Computed values

intermetallic NiAg(11-20) surface [P-6m2], d_slab = 5.4 Å; r2SCAN; mean distance to the nearest neighbour 2.457 Å; distance between the film's outermost nuclei 4.306 Å; shortest distance between two atoms 2.309 Å
lithium iodide LiI [Fm-3m], (110) facet, d_slab = 8.5 Å; PBE; mean distance to the nearest neighbour 2.753 Å; distance between the film's outermost nuclei 6.784 Å; shortest distance between two atoms 2.725 Å
Br1 Cl1 Na2(110) surface [P4/mmm], d_slab = 5.8 Å; PBEsol; mean distance to the nearest neighbour 2.807 Å; distance between the film's outermost nuclei 3.214 Å; shortest distance between two atoms 2.724 Å
intermetallic RhCo(11-20) surface [R-3m], d_slab = 5.2 Å; PBEsol; mean distance to the nearest neighbour 2.454 Å; distance between the film's outermost nuclei 3.861 Å; shortest distance between two atoms 2.422 Å
tungsten nitride WN [P63/mmc], (10-10) facet, d_slab = 7.3 Å; PBEsol; mean distance to the nearest neighbour 2.122 Å; distance between the film's outermost nuclei 6.188 Å; shortest distance between two atoms 2.098 Å
Ge1 Ni2 Si1(010) surface [Pmc21], d_slab = 5.6 Å; LDA; mean distance to the nearest neighbour 2.240 Å; distance between the film's outermost nuclei 4.098 Å; shortest distance between two atoms 2.201 Å
Hf1 S2 Se6 Sn3, two-dimensional crystal; PBEsol; mean distance to the nearest neighbour 2.637 Å; height between the outermost atoms 3.225 Å; lattice constant a 7.514 Å; lattice constant b 12.98 Å; mean distance from Se to its 3 nearest neighbours 2.696 Å; mean distance from S to its 3 nearest neighbours 2.590 Å
intermetallic AuCuAl4(100) surface [I422], d_slab = 9.2 Å; PBEsol; mean distance to the nearest neighbour 2.510 Å; distance between the film's outermost nuclei 7.349 Å; shortest distance between two atoms 2.458 Å
Ruddlesden-Popper Ba2ZrO4(001) surface [I4/mmm], d_slab = 13.4 Å; PBEsol; mean distance to the nearest neighbour 2.268 Å; distance between the film's outermost nuclei 10.86 Å; shortest distance between two atoms 2.058 Å
HfO2 [Pca21], (100) surface, 5.2 Å film; r2SCAN; mean distance to the nearest neighbour 1.987 Å; distance between the film's outermost nuclei 4.479 Å; shortest distance between two atoms 1.980 Å
Ge1 Ir1 Pt1 Si1(010) surface [P21/m], d_slab = 7.3 Å; PBE; mean distance to the nearest neighbour 2.398 Å; distance between the film's outermost nuclei 5.714 Å; shortest distance between two atoms 2.350 Å
O1 S1 Th1(100) surface [P4/nmm], d_slab = 9.8 Å; r2SCAN; mean distance to the nearest neighbour 2.511 Å; distance between the film's outermost nuclei 8.509 Å; shortest distance between two atoms 2.218 Å
chromium niobium oxide CrNbO4 [I41md], (110) facet, d_slab = 4.7 Å; PBE; mean distance to the nearest neighbour 1.868 Å; distance between the film's outermost nuclei 4.314 Å; shortest distance between two atoms 1.847 Å
hcp Ir [P63/mmc], (0001) surface, 6.7 Å film; PBE; mean distance to the nearest neighbour 2.704 Å; distance between the film's outermost nuclei 4.380 Å; shortest distance between two atoms 2.704 Å
aluminum copper indium oxide AlCu2InO4 [P-3m1], (11-20) facet, d_slab = 4.7 Å; PBE; mean distance to the nearest neighbour 1.868 Å; distance between the film's outermost nuclei 3.376 Å; shortest distance between two atoms 1.787 Å
intermetallic AgNiIn(100) surface [I4mm], d_slab = 7.9 Å; PBEsol; mean distance to the nearest neighbour 2.590 Å; distance between the film's outermost nuclei 6.586 Å; shortest distance between two atoms 2.525 Å
magnesium zinc oxide MgZnO2 [P3m1], (11-20) facet, d_slab = 6.5 Å; r2SCAN; mean distance to the nearest neighbour 1.908 Å; distance between the film's outermost nuclei 4.969 Å; shortest distance between two atoms 1.872 Å
zinc tin antimonide ZnSnSb2, (110)-cut slab, around 9 angstroms thick, outermost antimony swapped out for phosphorus; PBEsol; mean distance to the nearest neighbour 2.499 Å; height between the outermost atoms 6.428 Å; distance from a replaced site to the nearest atom of the rest of the film 2.340 Å
indium gallium aluminum nitride InGaAl2N4 [Cm], (010) facet, d_slab = 8.1 Å; r2SCAN; mean distance to the nearest neighbour 1.888 Å; distance between the film's outermost nuclei 6.822 Å; shortest distance between two atoms 1.788 Å
Ta2NbC3 [P-3m1], (10-10) surface, 11.0 Å film; PBE; mean distance to the nearest neighbour 2.125 Å; distance between the film's outermost nuclei 9.744 Å; shortest distance between two atoms 2.018 Å
wulfenite (PbMoO4) [I41/a], (001) surface, 12.0 Å film; r2SCAN; mean distance to the nearest neighbour 1.893 Å; distance between the film's outermost nuclei 10.78 Å; shortest distance between two atoms 1.731 Å
Si3C2Ge [I-4m2], (100) surface, 8.2 Å film; PBE; mean distance to the nearest neighbour 1.960 Å; distance between the film's outermost nuclei 8.096 Å; shortest distance between two atoms 1.815 Å
Cd2 S2 Se1 Zn1(11-20) surface [P3m1], d_slab = 6.2 Å; PBE; mean distance to the nearest neighbour 2.430 Å; distance between the film's outermost nuclei 4.467 Å; shortest distance between two atoms 2.274 Å
iron cobalt oxide FeCoO4 [P2/m], two-dimensional crystal, 2-layer slab; PBE+D3(BJ); mean distance to the nearest neighbour 1.883 Å; height between the outermost atoms 6.553 Å; mean spacing of the layers 4.601 Å
vanadium ruthenium silicide VRuSi [F-43m], (110) facet, d_slab = 10.0 Å; PBEsol; mean distance to the nearest neighbour 2.387 Å; distance between the film's outermost nuclei 8.040 Å; shortest distance between two atoms 2.327 Å
S3 Se1 W2 [Pmn21], two-dimensional crystal, 3-layer slab; PBE+D3(BJ); mean distance to the nearest neighbour 2.428 Å; height between the outermost atoms 15.68 Å; mean spacing of the layers 6.186 Å
tantalum oxide Ta2O5 [Cmmm], (010) facet, d_slab = 6.5 Å; PBEsol; mean distance to the nearest neighbour 1.927 Å; distance between the film's outermost nuclei 4.523 Å; shortest distance between two atoms 1.879 Å
hafnium zirconium silicide HfZrSi2 [Pmc21], (010) facet, d_slab = 10.5 Å; PBEsol; mean distance to the nearest neighbour 2.552 Å; distance between the film's outermost nuclei 9.433 Å; shortest distance between two atoms 2.406 Å
chromium fluoride CrF2 [P21/c], (010) facet, d_slab = 11.6 Å; PBEsol; mean distance to the nearest neighbour 1.955 Å; distance between the film's outermost nuclei 10.93 Å; shortest distance between two atoms 1.934 Å
titanium molybdenum germanide TiMoGe2 [P-6m2], (010) facet, d_slab = 7.6 Å; PBE; mean distance to the nearest neighbour 2.583 Å; distance between the film's outermost nuclei 6.249 Å; shortest distance between two atoms 2.488 Å
NbAs [I41md], (100) surface, 8.6 Å film; PBEsol; mean distance to the nearest neighbour 2.555 Å; distance between the film's outermost nuclei 6.953 Å; shortest distance between two atoms 2.441 Å
ferroelectric LiTaO3(11-20) surface [R3c], d_slab = 7.7 Å; PBEsol; mean distance to the nearest neighbour 1.905 Å; distance between the film's outermost nuclei 7.612 Å; shortest distance between two atoms 1.794 Å